Calculated properties

trigonal BiMnInO$_{6}$ (bismuth manganese indium oxide) [P$\bar{3}$1c] | r2SCAN+U | n-type DOS effective mass 0.38 m0 | effective density of states for electrons at T = 300 K 5.9e+18 cm⁻³ | spacing of the two lowest conduction bands in the spin channel of the CBM 0.63 eV | effective hole mass 7.2 m0 | hole DOS effective mass 8.7 m0 | valence-band effective DOS at 300 K 6.5e+20 cm⁻³
Ni8B2As [C2/m] | DFT (r2SCAN) | interband imaginary permittivity ε″ at 0.5 eV 91 | interband imaginary permittivity ε″ at 0.75 eV 52 | interband imaginary permittivity ε″ at 1 eV 42 | interband imaginary permittivity ε″ at 1.25 eV 36 | interband imaginary permittivity ε″ at 1.5 eV 29 | interband imaginary permittivity ε″ at 2 eV 20
YNiAl [Pnma] | DFT (r2SCAN) | bandwidth of hyperbolic dispersion 0.00 eV | mean ε2 over 800–2500 nm (interband only, no Drude term) 40
YCuW2O8 (yttrium copper tungsten oxide) [#13] | DFT (r2SCAN) | energy separation between the two highest valence bands 0.15 eV
tetragonal Mn$_{2}$GaO$_{4}$ (manganese gallium oxide) [P4$_{1}$22] | r2SCAN+U | Bader partial charge averaged over Mn sites 1.66 e | Bader partial charge averaged over Ga sites 1.98 e | Bader partial charge averaged over O sites -1.33 e
tetragonal Sc$_{2}$ZrSnC (scandium zirconium tin carbide) [P4/mmm] | DFT (r2SCAN) | interband imaginary permittivity ε″ at 3 eV 15 | interband imaginary permittivity ε″ at 5 eV 11
tetragonal La$_{2}$Ni$_{3}$AgGe$_{4}$ (lanthanum nickel silver germanide) [P$\bar{4}$m2] | DFT (r2SCAN) | N(E$_{F}$) 0.51 per eV per atom
orthorhombic V$_{6}$WMo$_{5}$ intermetallic [Immm] | DFT (r2SCAN) | d$_{NN}$(V–Mo) 2.64 Å | d$_{NN}$(V–W) 2.65 Å